When Fe4ReY in F-43m is calculated with MACE-MPA-0 (machine-learned potential) (remark: without LO-TO splitting), the highest zone-center phonon is 283 cm-1. We ran MACE-MPA-0 (machine-learned potential) on Nb3Mg2O8 in C2/m (remark: without LO-TO splitting) and found that its highest zone-center phonon is 654 cm-1. When Pt5MnSb in P4/mmm is calculated with LDA (remark: without LO-TO splitting), the highest zone-center phonon is 215 cm-1. We ran SevenNet-l3i5 (machine-learned potential) on BiSr2RbO5 in Immm (remark: without LO-TO splitting) and found that its highest zone-center phonon is 551 cm-1. When BiHg2SbO6 in R-3 is calculated with PET-OMat-S (machine-learned potential) (remark: without LO-TO splitting), the highest zone-center phonon is 616 cm-1. We ran PBEsol on Cd4SSeTe2 in P-4m2 (remark: without LO-TO splitting) and found that its highest zone-center phonon is 241 cm-1. We ran PET-MAD-S 1.6 (machine-learned potential) on AlB4P3As2 in R3m (remark: without LO-TO splitting) and found that its highest zone-center phonon is 750 cm-1. When LuPo in Fm-3m is calculated with PBEsol (remark: without LO-TO splitting), the highest zone-center phonon is 124 cm-1. We ran rVV10 on C16H10ZnN4O2 in P-1 (remark: without LO-TO splitting) and found that its highest zone-center phonon is 3121 cm-1. We ran PET-OMat-S (machine-learned potential) on V2Ru2CN3 in Cmmm (remark: without LO-TO splitting) and found that its highest zone-center phonon is 752 cm-1. We ran LDA on Sr2Zr2N5 in P4/mmm (remark: without LO-TO splitting) and found that its highest zone-center phonon is 793 cm-1. When Ag2CuFr3As2 in C2/m is calculated with PBEsol (remark: without LO-TO splitting), the highest zone-center phonon is 272 cm-1. We ran r2SCAN on ordered Hg0.5Mg0.5S in R3m (remark: without LO-TO splitting) and found that its highest zone-center phonon is 333 cm-1. We ran PBEsol on Sn4Cu in P3_121 (remark: without LO-TO splitting) and found that its highest zone-center phonon is 159 cm-1. When Al2GaTl2N5 in I-4m2 is calculated with PET-OMat-S+D3(BJ) (machine-learned potential) (remark: without LO-TO splitting), the highest zone-center phonon is 696 cm-1. When NbTi2AlN4 in R3m is calculated with SevenNet-0 (machine-learned potential) (remark: without LO-TO splitting), the highest zone-center phonon is 751 cm-1. We ran PBEsol on PdTa2Sb3 in P-4m2 (remark: without LO-TO splitting) and found that its highest zone-center phonon is 204 cm-1. When dhcp Al in P6_3/mmc (ε_biax = +2.25% in the (0001) plane) is calculated with r2SCAN (remark: without LO-TO splitting), the highest zone-center phonon is 347 cm-1. When V2CrMn in P4/mmm is calculated with HSE06 (remark: without LO-TO splitting), the highest zone-center phonon is 340 cm-1. We ran r²SCAN+rVV10 on Fe4TiMg in F-43m (remark: doubtful; without LO-TO splitting) and found that its highest zone-center phonon is 335 cm-1. When ordered HgSe0.75Te0.25 in R3m is calculated with Stillinger-Weber (force field) (remark: without LO-TO splitting), the highest zone-center phonon is 212 cm-1. When AuPt5P in P4/mmm is calculated with PET-OMat-S (machine-learned potential) (remark: without LO-TO splitting), the highest zone-center phonon is 310 cm-1. When C34H26 in P-1 (P = 0.5 GPa) is calculated with r²SCAN+D3(BJ) (remark: without LO-TO splitting), the highest zone-center phonon is 3207 cm-1. When Y4Na4Ba in I4/mmm is calculated with PET-OMat-S (machine-learned potential) (remark: without LO-TO splitting), the highest zone-center phonon is 146 cm-1.